DFT results

r²SCAN+rVV10 predicts that a Si atom (in C5H13OSi; bonded to O and 2 C, and to O of the surface) of the adsorbed product of the step O-SiMe2(NMe2)* + iPrOH → O-SiMe2(OiPr)* + HNMe2 (earlier: SiMe2(NMe2)2 binds at O-H and loses NMe2 as HNMe2) on α-cristobalite SiO2(101) slab with single (Q3) silanols at a coverage of 4.9 nm⁻² (coverage 0.61 per nm²) (remark: the product may have lower forms) has an interatomic distance between bonded Si and O atoms of 1.68 Å, an interatomic distance between bonded Si and C atoms of 1.85 Å, a Si–O bond length to the surface of 1.62 Å and a height above the topmost non-hydrogen atom of the adsorbate-free surface of 1.6 Å.